Simulation summary

ordered Cd₀.₅Hg₀.₅S₀.₅Se₀.₅ (R3m), (112̄0) surface plane, thickness t = 8.6 Å
functional: PBE
ionization energy: 5.7 eV

AuInTe2 (P3m1), (11-20) surface, 4.5 Å film
functional: LDA
ionization energy: 5.3 eV

PbSnTe₂ (P4/mmm), (110) surface plane, thickness t = 9.5 Å
functional: r2SCAN
ionization energy: 4.2 eV

cubic CdS (F4̄3m), (110) surface plane, thickness t = 8.4 Å
functional: PBE
ionization energy: 6.0 eV
measured: CdS (phase not stated): ionisation energy 6.7 eV (single crystal, (110) face, 1x1 surface)

HfSn3Se8, sheet
functional: PBE
ionization energy: 6.0 eV

ordered Sc₀.₈In₀.₂N (I4/mmm), (110) surface plane, thickness t = 6.8 Å
functional: PBEsol
ionization energy: 3.9 eV

ordered Na₁.₅Li₁.₅Sb (P3m1), (112̄0) surface plane, thickness t = 12.7 Å
functional: PBE+D3
ionization energy: 3.6 eV

AgCl, (001) film, ≈11-Å-thick layer
functional: PBE+D3
ionization energy: 5.6 eV

Sc2S3 (C2/m), (010) surface, 21.9 Å film
functional: vdW-DF-cx
ionization energy: 5.2 eV

BaHCl, (100) film, t ≈ 9 Å, outermost Ba atoms replaced with Sr
functional: HSE06@PBE
ionization energy: 6.3 eV

In₂GaSb₃Te₉, sheet
functional: LDA
remark: doubtful
ionization energy: 4.9 eV

Sb4SSe2Te3 (Cm), sheet, 3 layers
functional: r²SCAN+D3(BJ)
remark: doubtful
ionization energy: 5.2 eV

TiSnSe₄ (Imma), (110) surface plane, thickness t = 10.4 Å
functional: PBEsol
ionization energy: 5.7 eV

stishovite (SiO₂), (001) surface plane, thickness t = 5.4 Å
functional: HSE06@PBE
ionization energy: 9.3 eV
measured: SiO2 (amorphous): ionisation energy 9.4 eV

GaAlP2 (P3m1), (11-20) surface, 3.9 Å film
functional: PBE
ionization energy: 5.9 eV

ilmenite CdSnO₃ (R3̄), (0001) surface plane, thickness t = 10.0 Å
functional: PBEsol
ionization energy: 6.4 eV